First-principles data

Crystal & System & Functional & Remark & Infrared intensity (per cell, field normal to the surface) [km/mol] \\
\hline
amorphous SiO$_2$ slab bearing 4.1 OH per square nanometer of surface & band of the Si-O stretch of O bonded to Mo and Si (mixed with the symmetric Mo-O stretch of O bonded to Mo and Si; the higher in wavenumber of 2 such; one mode per cell) at the reacting site before the step O-H* + (O)2MoCl3* → (O)3MoCl2* + HCl (earlier: MoCl5 binds at O-H and loses Cl as HCl, then the grafted group loses Cl as HCl to another O-H), 1.5 nm² cell & rev-vdW-DF2 & not checked against measurements; one small patch, and a learned potential made the glass & 250 \\